1. ilmenite-type CaPbO3 in R-3, (01-12) surface: DFT-r2SCAN surface energy 0.95 J/m2
2. BaMgAl4CSe6 in F-43m, (111) surface: DFT-r2SCAN (remark: may be polar) surface energy 0.77 J/m2